Simulation summary

With r2SCAN with a full core hole, we obtain for an O atom (neighbours Ga at 1.90 Å (which has 5 O), In at 2.25 Å (6 O), In at 2.25 Å (6 O), In at 2.32 Å (5 O)) in low-density non-crystalline InGaZnO₄ (mass density 5.53 g/cm³) (defect-free quenched configuration #1, spectral broadening 1 eV, measured ZnO peak used as the energy calibration standard) (remark: such values missed their lab check; a learned potential made the glass) an onset of the O K-edge absorption (where the cross-section reaches 0.25 Mb) of 531.55 eV, a centroid of the O K-edge absorption (over 528 to 548 eV) of 538.78 eV, a peak energy of the O K-edge absorption (1st of 4 peaks) of 533.0 eV, a peak energy of the O K-edge absorption (2nd of 4 peaks) of 534.8 eV, a peak energy of the O K-edge absorption (3rd of 4 peaks) of 539.0 eV and a peak energy of the O K-edge absorption (4th of 4 peaks) of 546.4 eV.